DFT results

ZnCdS2 in P-4m2, No. 115; SCAN (remark: doubtful: it includes the strain energy of another functional's geometry); ΔH_mix relative to ZnS (F-43m) and CdS (F-43m) 18.11 meV/atom
GST124 in R3m, No. 160, two-dimensional (2D) nanosheet, 1 monolayer; DFT-HSE06; calculated band-gap energy 0.7 eV
HfTeS2 in P21/m, No. 11, two-dimensional (2D) nanosheet, 1 monolayer; vdW-DF-cx (remark: doubtful); average DOS within approximately ±0.2 eV of the Fermi level 0.132 states/eV per atom
NiFe in Pmma, (001) surface, 12.9 Å film; MACE-MPA-0 (machine-learned potential); surface formation energy 2.4 J m⁻²